Simulation summary

## MnCo4Ga3 in Pmmm, +2.4% biaxial strain in the (100) plane, other dimensions held
N12 results
DOS within ~0.2 eV of E_F: 0.559 states/eV per atom
spin polarization around the Fermi energy: 36.43 %
maximum spin magnetic moment on a single atom: 3.021 μ_B

## Mo5Fe in C2/m
PBEsol results
DOS within ~0.2 eV of E_F: 0.823 states/eV per atom
spin polarization around the Fermi energy: 24.65 %
maximum spin magnetic moment on a single atom: 2.113 μ_B

## La2Sb in I4/mmm
r2SCAN results
DOS within ~0.2 eV of E_F: 1.250 states/eV per atom

## HfSe in P6_3/mmc, on the lattice of TiSe
PBEsol results
DOS within ~0.2 eV of E_F: 0.334 states/eV per atom
mean carrier speed at the Fermi energy: 4.621 10⁵ m/s

## Co2Ag2Cu3 in R3m
TM results
DOS within ~0.2 eV of E_F: 0.534 states/eV per atom
spin polarization around the Fermi energy: -44.38 %
maximum spin magnetic moment on a single atom: 1.802 μ_B

## BaAu2AlGa in Pmm2, +1.2% shear strain between [010] and [001]
PBEsol results
DOS within ~0.2 eV of E_F: 0.580 states/eV per atom
strain energy: 0.235 meV/atom
shear stress: 0.285 GPa

## CaCoRuGe2 in I-4m2, +2.4% uniaxial strain along [001]
SCAN+rVV10 results
DOS within ~0.2 eV of E_F: 0.576 states/eV per atom

## VRe2 in Fd-3m
PBEsol results
DOS within ~0.2 eV of E_F: 1.232 states/eV per atom
spin polarization around the Fermi energy: -4.68 %
Hill-averaged shear modulus G_H: 92.44 GPa
Hill Young's modulus E_H: 249.6 GPa
elastic modulus C11: 353.6 GPa
elastic modulus C12: 239.5 GPa

## V2MoSn in Ama2, +0.75% biaxial strain in the (010) plane
r2SCAN results
remark: doubtful: the average over energy may be far from the value at the Fermi level itself, and can even change the other way
DOS within ~0.2 eV of E_F: 0.519 states/eV per atom

## Ag8Sn in I4/mmm
vdW-DF2 results
remark: doubtful
DOS within ~0.2 eV of E_F: 0.261 states/eV per atom

## AuCu3-type YSn3 in Pm-3m
LDA results
remark: doubtful
DOS within ~0.2 eV of E_F: 0.474 states/eV per atom

## SnTe3 in Cmcm
r2SCAN results
DOS within ~0.2 eV of E_F: 0.526 states/eV per atom